Calculated properties

At the r2SCAN level, Al on Ga's site with added F near the interface of amorphous Al2O3 on amorphous InGaZnO4 (2.2 Å into the amorphous InGaZnO4 from interface 1) (remark: one site in one model; a metastable level in HSE06; the glass itself may hold the carrier; the same calculation in HSE06 missed its lab check) shows a transition level above valence band of amorphous InGaZnO4 (+1/0) of 0.27 eV.
According to HSE06, N on O's site with added F near the interface of amorphous SiO2 on amorphous InGaZnO4 (model 2) (depth in a-InGaZnO4 = 1.5 Å, relative to interface 1) (remark: one site in one model; includes a wider rearrangement of the stack; this method missed its lab check) has a transition level above valence band of amorphous InGaZnO4 (+2/0) of 1.52 eV.
At the r2SCAN level, V_O defect in the interface region of a-HfO2 on a-InGaZnO4 (distance to interface 1 = 5.1 Å, in a-InGaZnO4, nearest neighbors 2 × Ga, 1 × In, 1 × Zn) (remark: one site in one model; a metastable level in HSE06; the glass itself may hold the carrier; the same calculation in HSE06 missed its lab check) shows a transition level above valence band of amorphous InGaZnO4 (+1/0) of 1.35 eV.